formula  case  functional  remark  result
aqueous cleavage of the Zn-O bond of Zn(OH)(H2O)2-OZn(OH)(H2O)2 (a cluster model of an oxide of In, Ga, Zn or Sn, such as IGZO or ITO) by two HF  microsolvated by 3 additional H2O, c(preassociated etchant) = 1 mol/L, entering ligand first adds to the metal center  ωB97M-V/C-PCM//B3LYP-D4  this method missed its lab check; includes the metal's uptake of water; the metal may hold too few waters; forms with a further bridge, which can be much lower, were left out  Gibbs energy of the third intermediate relative to the separated reactants (with the bond whole and a new group other than water on the metal, 25 °C) -51.8 kJ/mol; Gibbs energy of the product complex relative to the separated reactants (25 °C) -78.6 kJ/mol
the aqueous cleavage of the Si-O bond of Si(OSiH3)2F-OSiH3 (a cluster model of SiO2) by water (helped by F⁻)  3 further explicit waters, etchant at 1 mol/L, associative path  r²SCAN-D4/SMD//B3LYP-D4  this method missed its lab check  Gibbs energy of the third intermediate relative to the separated reactants (adduct, 25 °C) 43.9 kJ/mol
wet-etch cleavage of the Hf–O bond of Hf(OH)3–OTi(OH)3 (doped/mixed HfO2 cluster model) by HF2⁻(aq)  extra explicit waters: 3, etchant: 1 M, path: new group binds to the metal first  PBE0-D3(BJ)/SMD//B3LYP-D4  this method missed its lab check; includes the metal's uptake of water; the metal may hold too few waters; forms with a further bridge, which can be much lower, were left out  Gibbs energy of the third intermediate relative to the separated reactants (with the bond whole and a new group other than water on the metal, 25 °C) -75.9 kJ/mol
the aqueous cleavage of the Si-O bond of SiF3-OGa(OH)2(H2O) (a cluster model of a silicate of Ga) by F⁻  3 further explicit waters, etchant at 1 mol/L, associative path  r²SCAN-D4/SMD//B3LYP-D4  this method missed its lab check; includes the metal's uptake of water; the metal may hold too few waters; forms with a further bridge, which can be much lower, were left out  Gibbs energy of the third intermediate relative to the separated reactants (adduct, 25 °C) -44.3 kJ/mol; Gibbs energy of the fourth transition state relative to the separated reactants (H transfer, 25 °C) -37.5 kJ/mol; Gibbs energy of the fourth intermediate relative to the separated reactants (adduct, 25 °C) -36.7 kJ/mol; Gibbs energy of the fifth transition state relative to the separated reactants (Si-O breaks, 25 °C) -14.8 kJ/mol; Gibbs energy of the product complex relative to the separated reactants (25 °C) -29.6 kJ/mol
aqueous Sn(OH)3-OSn(OH)3 + HF2⁻ reaction (Sn–O cleavage, SnO2 cluster model)  extra explicit waters: 6, etchant: 1 M, path: new group binds to the metal first  PBE0-D3(BJ)/SMD//B3LYP-D4  this method missed its lab check; includes the metal's uptake of water; the metal may hold too few waters; forms with a further bridge, which can be much lower, were left out  Gibbs energy of the third intermediate relative to the separated reactants (with the bond whole and a new group other than water on the metal, 25 °C) -89.5 kJ/mol; Gibbs energy of the product complex relative to the separated reactants (25 °C) -126.0 kJ/mol
the aqueous oxidation of the Al-P bond of AlCl2(H2O)-PH2 (a cluster model of AlP) by H2O2  3 further explicit waters, etchant at 1 mol/L, multistep oxidation  DLPNO-CCSD(T)/CBS//B3LYP-D4 plus ωB97M-V/SMD solvation  this method missed its lab check; includes the metal's uptake of water; the metal may hold too few waters  Gibbs energy of the third intermediate relative to the separated reactants (with the bond whole and a new group other than water on the metal, 25 °C) -44.3 kJ/mol; Gibbs energy of the fourth transition state relative to the separated reactants (P-O forms, Al-P breaks, O-O breaks and 2 H transfers, 25 °C) 13.9 kJ/mol; Gibbs energy of the product complex relative to the separated reactants (25 °C) -446.0 kJ/mol
aqueous Si(OSiH3)F2-OSiH3 + OH⁻ reaction (Si–O cleavage, SiO2 cluster model)  plus 6 explicit H2O, etchant conc. 1 M, proceeding associatively  r²SCAN-D4/SMD//B3LYP-D4  this method missed its lab check  Gibbs energy of the third intermediate relative to the separated reactants (adduct, 25 °C) 5.4 kJ/mol; Gibbs energy of the fourth transition state relative to the separated reactants (H transfer, 25 °C) 7.8 kJ/mol; Gibbs energy of the fourth intermediate relative to the separated reactants (adduct, 25 °C) 6.8 kJ/mol; Gibbs energy of the fifth intermediate relative to the separated reactants (adduct, 25 °C) 4.6 kJ/mol; Gibbs energy of the product complex relative to the separated reactants (25 °C) -37.4 kJ/mol
the aqueous cleavage of the Ti-O bond of Ti(OH)3-OTi(OH)3 (a cluster model of TiO2) by H2O2 (keeping its O-O bond)  3 further explicit waters, etchant at 1 mol/L, a path on which the metal first binds the new group  ωB97M-V/SMD//B3LYP-D4  this method missed its lab check; includes the metal's uptake of water; the metal may hold too few waters; forms with a further bridge, which can be much lower, were left out  Gibbs energy of the third intermediate relative to the separated reactants (with the bond whole and a new group other than water on the metal, 25 °C) -36.3 kJ/mol; Gibbs energy of the fourth transition state relative to the separated reactants (Ti-O breaks, 25 °C) 10.7 kJ/mol
Al silicate Si-O scission by F⁻(aq) (cluster model SiF3-OAl(OH)2(H2O))  plus 3 explicit H2O, etchant conc. 1 M, proceeding associatively  PBE0-D3(BJ)/SMD//B3LYP-D4  this method missed its lab check; includes the metal's uptake of water; the metal may hold too few waters; forms with a further bridge, which can be much lower, were left out  Gibbs energy of the third intermediate relative to the separated reactants (adduct, 25 °C) -24.9 kJ/mol; Gibbs energy of the fourth intermediate relative to the separated reactants (adduct, 25 °C) -18.1 kJ/mol; Gibbs energy of the fifth transition state relative to the separated reactants (Si-O breaks, 25 °C) 3.7 kJ/mol; Gibbs energy of the product complex relative to the separated reactants (25 °C) -17.8 kJ/mol
cleavage of the Si–O bond in the Ga silicate model cluster SiF3-OGa(OH)2(H2O) by aqueous H3PO4  plus 3 explicit H2O, etchant conc. 1 M, proceeding associatively  PBE0-D3(BJ)/SMD//B3LYP-D4  this method missed its lab check; includes the metal's uptake of water; the metal may hold too few waters; forms with a further bridge, which can be much lower, were left out  Gibbs energy of the third intermediate relative to the separated reactants (adduct, 25 °C) -10.7 kJ/mol; Gibbs energy of the fourth intermediate relative to the separated reactants (adduct, 25 °C) -1.1 kJ/mol; Gibbs energy of the fifth transition state relative to the separated reactants (Si-O breaks, 25 °C) 14.9 kJ/mol; Gibbs energy of the product complex relative to the separated reactants (25 °C) -1.2 kJ/mol
Si–O bond cleavage in the silicon oxynitride cluster model Si(NH2)(OH)2-OSiH3 by H2F3⁻ in aqueous solution  plus 3 explicit H2O, etchant conc. 1 M, proceeding associatively  ωB97M-V/SMD//B3LYP-D4  this method missed its lab check  Gibbs energy of the third intermediate relative to the separated reactants (adduct, 25 °C) -31.3 kJ/mol; Gibbs energy of the fourth transition state relative to the separated reactants (Si-O breaks, 25 °C) -12.6 kJ/mol; Gibbs energy of the product complex relative to the separated reactants (25 °C) -45.0 kJ/mol
cleavage of the Si–N bond in the cluster model Si(SiH3)2(NH2)–NHSiH3 of silicon-rich nitride by the anion OH⁻ in water  plus 3 explicit H2O, etchant conc. 1 M, proceeding associatively  PBE0-D3(BJ)/SMD//B3LYP-D4  this method missed its lab check  Gibbs energy of the third intermediate relative to the separated reactants (adduct, 25 °C) 22.4 kJ/mol; Gibbs energy of the fourth intermediate relative to the separated reactants (adduct, 25 °C) 45.0 kJ/mol; Gibbs energy of the fifth transition state relative to the separated reactants (2 Si-N bonds break and H transfer, 25 °C) 49.2 kJ/mol; Gibbs energy of the product complex relative to the separated reactants (25 °C) -27.3 kJ/mol
NH2O⁻-induced splitting of the Si–N bond of the water-solvated silicon nitride cluster Si(NHSiH3)3-NH2  plus 3 explicit H2O, etchant conc. 1 M, proceeding associatively  ωB97M-V/C-PCM//B3LYP-D4  this method missed its lab check  Gibbs energy of the third intermediate relative to the separated reactants (adduct, 25 °C) 24.6 kJ/mol; Gibbs energy of the fourth transition state relative to the separated reactants (Si-N breaks, 25 °C) 22.2 kJ/mol
the aqueous oxidation of the Al-P bond of Al(OH)2(H2O)-PH2 (a cluster model of AlP) by H2O2  3 further explicit waters, etchant at 1 mol/L, multistep oxidation  r²SCAN-D4/SMD//B3LYP-D4  this method missed its lab check; includes the metal's uptake of water; the metal may hold too few waters  Gibbs energy of the third intermediate relative to the separated reactants (with the bond whole and a new group other than water on the metal, 25 °C) -55.5 kJ/mol; Gibbs energy of the fourth transition state relative to the separated reactants (P-O forms, Al-P breaks, O-O breaks and H transfer, 25 °C) -29.6 kJ/mol; Gibbs energy of the product complex relative to the separated reactants (25 °C) -428.5 kJ/mol